Within ωB97M-V//r2SCAN+rVV10, GaCl$_{3}$ on amorphous SiO$_{2}$ with 4.1 OH/nm² (adsorbed as the whole molecule, 0.69 per square nanometre) (remark: the same calculation in r2SCAN+rVV10 missed its lab check; one small patch, and a learned potential made the glass; counts from the monomer, though the vapour can be largely dimers; the surface is metastable, as it has a lower form) is found to have an adsorption energy (negative if bound) of -1.32 eV.
atomic O adsorbed on fluorinated α-Al2O3(0001), with 15.3 bridging F per nm² (coverage of 0.73 × 10¹⁴ cm⁻²) was studied in HSE06-D3//r2SCAN+rVV10 (remark: not checked against measurements; at best metastable, as a reacted form is lower in r2SCAN+rVV10), where its adsorption energy (negative if bound) equals -0.07 eV and its adsorption energy (against half a free O2 molecule) equals 2.65 eV.